Calculated properties

The reaction SiH3Cl → SiH3* + Cl* on amorphous HfO<sub>2</sub> with 6.7 OH per 100 Å² of surface (1.19 nm² supercell, gas pressure 10 Pa) was studied in transition-state theory on rev-vdW-DF2//r2SCAN+rVV10 (remark: this method missed its lab check on sticking probabilities; a lower path may exist; an adduct forms first, over the path's highest saddle; one patch of a glass that a learned potential made; other bonds change too; the product can fall back, so it assumes a further step that takes 1 s), where its log10 of the net rate per site in s⁻¹, ignoring competing reactions (150 °C) equals 1.2, its log10 of the net rate per site in s⁻¹, ignoring competing reactions (250 °C) equals -1.4, its log10 of the net rate per site in s⁻¹, ignoring competing reactions (350 °C) equals -3.2 and its log10 of the net rate per site in s⁻¹, ignoring competing reactions (450 °C) equals -4.5.